Compound & Symmetry & Case & Method & Remark & Surface energy per unit area [J/m²] \\
\hline
La3P2S & P-3m1 & (11-20) surface, 8.4 Å film & GGA-PBEsol & - & 1.27 \\
vanadium hafnium tantalum carbide VHfTaC$_3$ & I4mm, No. 107 & (110) facet, 4.4 Å thin film & HSE03 & doubtful: it includes the strain energy of another functional's geometry & 1.66 \\
(100) intermetallic Ni$_7$Al surface & I4/mmm, No. 139 & 3.5 Å thin film & PBEsol+SOC & doubtful: it includes the strain energy of another functional's geometry & 2.53 \\
TiPd2 & I4/mmm & (001) surface, 4.3 Å film & LDA & doubtful: it includes the strain energy of another functional's geometry & 2.29 \\
(100) SrCu$_2$SiS$_4$ surface & I-42m, No. 121 & 6.1 Å thin film & PET-OMAD-S (machine-learned potential) & - & 0.35 \\
strontium silver germanide SrAg$_4$Ge$_2$ & Cmmm, No. 65 & (100) facet, 8.8 Å thin film & HISS & doubtful: it includes the strain energy of another functional's geometry & 0.94 \\
(10-10) intermetallic TiNb$_2$Ru$_3$ surface & P-3m1, No. 164 & 15.2 Å thin film & HSE & doubtful: it includes the strain energy of another functional's geometry & 2.34 \\
(110) intermetallic TiNbWAl surface & P4mm, No. 99 & 9.2 Å thin film & GGA-PBEsol & - & 2.44 \\
scandium selenide ScSe & P-6m2, No. 187 & (11-20) facet, 16.3 Å thin film & r2SCAN+rVV10 & - & 1.03 \\
ZrZn3 & P63/mmc & (0001) surface, 10.8 Å film & MS-B86bl & doubtful: it includes the strain energy of another functional's geometry & 1.49 \\
Ca2W2N5 & C2/m & (110) surface, 14.0 Å film & HSE & doubtful: it includes the strain energy of another functional's geometry & 1.21 \\
BaCuGe3 & I4mm & (100) surface, 6.8 Å film & r²SCAN & - & 0.69 \\
(001) ordered Mg$_{0.5}$Zn$_{0.5}$O surface & I4$_1$/amd, No. 141 & 10.6 Å thin film & rigid-ion Morse (force field) & - & 1.06 \\
(001) IrSbP surface & P2$_1$/c, No. 14 & 8.6 Å thin film & GGA-PBEsol & - & 1.42 \\
(100) intermetallic Ag$_3$Cu surface & P4/nmm, No. 129 & 5.7 Å thin film & r²SCAN & - & 1.14 \\
(11-20) V$_4$AuC$_2$S surface & P-6m2, No. 187 & 7.5 Å thin film & HSE & doubtful: it includes the strain energy of another functional's geometry & 2.24 \\